First-principles data

When gaseous RhCl2(OH) (name: dichloro(hydroxo)rhodium) is calculated with ωB97M-V//ωB97X-D3(BJ), the Rh 4d character of the excess-electron orbital in the relaxed anion is 75 %, the Cl 3p character of the excess-electron orbital in the relaxed anion is 14 %, the Rh 5s character of the excess-electron orbital in the relaxed anion is 6 % and the √⟨r²⟩ of the excess-electron orbital at the anion's equilibrium structure is 1.4 angstrom.
When a complex of an oxygen vacancy and an aluminum dopant on a zirconium site in ordered Hf₀.₅Zr₀.₅O₂ (space group No. 7) (polar orthorhombic phase, Hf and Zr in alternate (001) planes, charge +2, spin 1/2, on the O site with 2 Hf and 2 Zr at a mean 2.19 Å, about C1 symmetry, nucleus: Zr with 7 O at 2.04 to 2.29 Å, 3.69 Å from the atom with the most spin) is calculated with PBEsol on HSE06 geometries, the e²qQ/h (⁹¹Zr) is -20.0 MHz and the N↑ − N↓ in the atom's Voronoi cell is 0.000 electrons.
We ran r2SCAN+rVV10//rev-vdW-DF2 on NH₃* dissociation to NH₂* + H* at the (111) surface of iridium (remark: not checked against measurements) and found that its reaction energy with each species adsorbed separately is 0.25 eV.
When a Ga atom (neighbours O at 1.86, 1.87, 1.87 and 1.88 Å; nearest metal Ga at 3.04 Å; 2.17 Å from the defect) at an O vacancy holding one H (charge 0; as H on metal; the missing O was bonded to 3 Ga; nearest metals Ga at 1.7 Å, Ga at 1.9 Å, Ga at 2.2 Å, In at 3.1 Å and Ga at 3.4 Å) in a-InGaO (In:Ga = 1:5) is calculated with DFT (r2SCAN) (remark: a learned potential made the glass; this form is never the stable one in HSE06), the s-orbital spin population in the atom's PAW sphere is 0.002 electrons, the p-projected spin density integrated over the atomic PAW sphere is -0.002 electrons and the d-orbital spin population in the atom's PAW sphere is 0.000 electrons.
We ran r2SCAN+rVV10 on wurtzite AlN with 8.33% Zn and 8.33% Ti on the cation sublattice ((0001) film, +2% biaxial strain, one Al₄₀Zn₄Ti₄N₄₈ SQS) and found that its mean net Bader charge of Al is 2.50 e, its mean net Bader charge of Zn is 1.10 e, its mean net Bader charge of Ti is 2.05 e and its mean net Bader charge of N is -2.34 e.
When Mg substituting for Ni at the (112) antiphase boundary in nickel monoaluminide (space group No. 221) (R = 1/2[11-1]) is calculated with RPBE on r2SCAN geometries (remark: not checked against measurements), the ΔE_seg (site adjacent to the fault plane, nearest position, negative = segregation favored) is -0.897 eV.
We ran scalar-relativistic PBE0 on an isolated neutral O–Y atom pair (lowest-energy electronic solution found, vs. two non-interacting atoms) (remark: not checked against measurements) and found that its interatomic potential at 1 Å is 38.23 eV, its interatomic potential at 1.1 Å is 19.74 eV, its interatomic potential at 1.2 Å is 8.667 eV, its interatomic potential at 1.3 Å is 1.820 eV, its interatomic potential at 1.4 Å is -2.459 eV and its interatomic potential at 1.5 Å is -5.058 eV.
We ran r2SCAN+rVV10//rev-vdW-DF2 on adsorbed CH₂NH₂ on the Si-terminated (011) surface of MnP-type RhSi (axis convention b < a < c) (remark: the same calculation in rev-vdW-DF2 missed its lab check) and found that its formation energy w.r.t. CH₄(g) + NH₃(g) + H₂(g) is 0.43 eV.
When B3-type Al₀.₆₇Sc₀.₃₃N with La at 8.33% cation-site occupancy (no applied stress, one SQS realization with cell contents Al₂₈Sc₁₆La₄N₄₈) is calculated with r2SCAN+rVV10, the ECN(N) is 3.6 and the mean bond distance of N to its bonded neighbours is 1.973 angstrom.
We ran optB86b-vdW on a parallel bilayer of PtSe2 on GaSe in AbbA BcA stacking (sites lettered from the bottom, anions in capitals, strained to a common lattice) (remark: not checked against measurements) and found that its VB edge position relative to E_vac on the upper side is -5.620 eV and its vacuum-aligned CBM (top-side vacuum reference) is -4.502 eV.
When the band of the Si-O stretch of OH bonded to Si (mixed with the motion of the slab's own bonds; one mode per cell) at the reacting site after the step O-H* + GaMe3 → O-GaMe2* + CH4 on α-cristobalite SiO₂(101) surface with 4.9 single silanol groups per nm² (computational cell 1.6 nm² in area) is calculated with r2SCAN+rVV10 (remark: not checked against measurements; the product may have lower forms), the IR intensity per cell with the field normal to the surface is 74 km/mol.
We ran r2SCAN+rVV10 on the reaction Ru(dmbd)(CO)3 → C9H9O3Ru* + H* (dissociative adsorption; dmbd = 2,3-dimethylbutadiene) on adsorbate-free Pt(111) (slab model with a 1.07 nm² lateral cell) (remark: this method missed its lab check on barriers; a higher saddle may lie on the way; its electronic state is in doubt) and found that its forward reaction barrier from the adsorbed state is 1.17 eV, its ΔE‡ measured from the infinitely separated reactants is -1.77 eV, its barrier for the reverse reaction is 1.05 eV and its effective energy barrier (largest climb from any state to any later state on the path) is 1.17 eV.
When interstitial P in zinc-blende GaP (space group F-43m) (charge 0, spin 1/2, about Cs symmetry, nucleus: Ga with 4 P at 2.36 to 2.37 Å, 5.42 Å from the atom with the most spin, mean of 2 alike) is calculated with DD-PBE0 on HSE06 geometries (remark: the isotropic part lacks core polarization), the Fermi contact term for ⁶⁹Ga is 24.8 MHz and the ⁶⁹Ga anisotropic hyperfine parameter b (A∥ = a + 2b) is 3.02 MHz.
We ran DFT-PBEsol on the P21/c monoclinic phase of HfO₂ with Al dopants at 12.5% of cation sites and charge-neutralizing O vacancies at 3.12% of sites (no applied stress, one SQS realization with cell contents Hf₂₈Al₄O₆₂) (remark: not checked against measurements; a more distorted form of the stress-free polar phase is lower) and found that its ΔE vs. Pca2_1 is -64.2 meV per formula unit.
When an O atom (of a hydroxyl; neighbours Zn at 1.94 Å (which has 5 O), In at 2.11 Å (5 O); H at 1.017 Å; 1.02 Å from the defect) at interstitial H (charge +1; as a hydroxyl; nearest metals Zn at 2.3 Å, In at 2.4 Å, Ga at 2.5 Å, Zn at 2.7 Å and In at 3.0 Å) in amorphous 4:2:3 indium-gallium-zinc oxide (1 eV line broadening, absolute energy scale set by the measured peak of ZnO) is calculated with r2SCAN with half a core hole (remark: such values missed their lab check; a learned potential made the glass; includes a lasting rearrangement of the glass), the onset energy of the oxygen K-edge NEXAFS spectrum at the 0.25 Mb level is 533.22 eV, the normalized first moment of the O K-edge XAS spectrum over 528–548 eV is 540.19 eV, the energy position of peak 1 of 3 in the O K-edge X-ray absorption near-edge structure is 535.4 eV, the O K-edge absorption peak energy (2nd of 3 peaks) is 537.1 eV and the E_peak (O K-edge absorption, peak 3 of 3) is 541.7 eV.
When an O atom (bonded to 4 In at 2.09 to 2.21 Å) in amorphous In-Zn oxide (In:Zn = 5:1) (defect-free, quenched sample 2) is calculated with DFT (r2SCAN) (remark: such values missed their lab check; a learned potential made the glass), the electric quadrupole coupling constant C_Q of the O-17 nucleus is 2.31 MHz and the EFG asymmetry parameter η is 0.29.
We ran HSE06 ΔSCF on r2SCAN+rVV10 geometries on a C atom (bonded to 2 H, C and Ga; C-C 1.53 Å, C-Ga 2.00 Å; one of 2 alike) of intact adsorbed GaEt3 on bare Si(100), with buckled dimers (p(2×2)) (coverage 0.85 per nm²) (remark: not checked against measurements; at best metastable, as a reacted form is lower) and found that its core-level C 1s binding-energy shift (relative to C bonded to 2 H, C and Ga in gaseous GaEt3) is -1.50 eV.
We ran rev-vdW-DF2 on solid Ga2(C4H10N2O2)(Me)4 (C4H10N2O2 has SMILES CN([O-])CCN(C)[O-]) (molecular crystal, space group Pbcn, 4 formula units per primitive cell) and found that its mean r(Ga–O) is 1.930 angstrom, its mean r(Ga–C) is 1.976 angstrom, its mean r(Ga–N) is 2.088 angstrom, its shortest intermolecular hydrogen–hydrogen contact distance is 2.18 angstrom, its shortest intermolecular d(C···H) is 2.78 angstrom and its shortest intermolecular d(O···H) is 2.62 angstrom.
When Ca-substituted Ruddlesden-Popper Sr₄Ti₃O₁₀ (4 Ca on Sr sites per 2 f.u.) (lowest arrangement found, stress-free, space group Aea2, the ideal Ruddlesden-Popper cell's axes a ≤ b) is calculated with DFT (LDA) (remark: not checked against measurements; the Ruddlesden-Popper cell can't hold tilts that may lower it; the cell is polar, so this may be a frozen ferroelectric's response; includes local shifts around the defects), the ionic dipole moment per unit volume from formal charges is 12.3 μC/cm2.
We ran LAK on r2SCAN geometries on an O atom (bonded to 3 Ga; 2.98 Å from the defect) at interstitial H (charge -1; as a hydroxyl; nearest metals Ga at 2.3 Å, Ga at 2.5 Å, Ga at 2.6 Å, Ga at 2.9 Å and Ga at 3.2 Å) in a-Ga₂O₃ (remark: such values missed their lab check; a learned potential made the glass; metals trap two of the electrons, and in HSE06 such forms are almost never as stable as charge +1; includes a lasting rearrangement of the glass) and found that its electric quadrupole coupling constant C_Q of the O-17 nucleus is 6.09 MHz.
We ran HSE06-D3(BJ)//r2SCAN+rVV10 on the reaction O-H* + HfCl4 → O-HfCl3* + HCl at a full inhibitor layer of acetylacetone (enol) (bound by Hacac + OH* → C5H7O2* + H2O; 2.8 per nm²) on OH-terminated wz-CoO(0001), 5.7 bridge-bonded OH per nm², a model for cobalt's native oxide (1.40 nm² of surface per supercell) (remark: not checked against measurements; from a constrained structure, not a true saddle; the products lie above the transition state) and found that its transition-state level, with the zero of energy at the separated reactants is -1.60 eV and its TS energy on the inhibited surface relative to that on the uninhibited surface, each at its best site is 1.11 eV.
When AlMe2(OiPr) adsorbed on bare MgO(100) (associative (non-dissociative) adsorption at 0.71 nm⁻²) is calculated with r2SCAN+rVV10, the shortest O-Mg bond length between adsorbate and surface is 2.04 angstrom, the shortest Al-O bond length between adsorbate and surface is 1.83 angstrom, the largest Δd(Al-O) on adsorption is 0.075 angstrom and the largest Δd(Al-C) on adsorption is 0.041 angstrom.
We ran r2SCAN-D4//ωB97X-D3(BJ) on the gas-phase dissociation SnMeI3 → SnMeI2 + I (remark: not checked against measurements) and found that its BDE(0 K) is 2.45 eV.
When GaN (wurtzite), B content 25% of cation sites (no applied stress, one quasirandom Ga₃₆B₁₂N₄₈ supercell, single-domain homogeneous reversal by way of the h-BN-type structure) is calculated with DFT (LDA) (remark: not checked against measurements), the switching barrier Eb is 382.2 meV per formula unit and the ΔE between final and initial polarization states, E_final − E_initial, with dopants kept on their original sites is -0.5 meV per formula unit.